compound  space group  case  theory  bulk modulus [GPa]
BCGa2Nb4  No. 149  -  PET-OMAD-S (machine-learned potential)  161
NiCoPd3Al  P-6m2  -  PET-OMat-S (machine-learned potential)  158
La2O6RuSr  No. 148  -  SevenNet-l3i5 (machine-learned potential)  81
MgSn4Te5  No. 87  -  PBEsol  47
CInTiV  No. 186  -  SevenNet-0 (machine-learned potential)  138
HgMg2O3  No. 10  -  MACE-MPA-0 (machine-learned potential)  127
Ba3CaSe4  P4/mmm  -  r2SCAN  41
AlCa2NbO6  No. 225  with the lattice vectors of Sr2AlNbO6  SevenNet-l3i5 (machine-learned potential)  146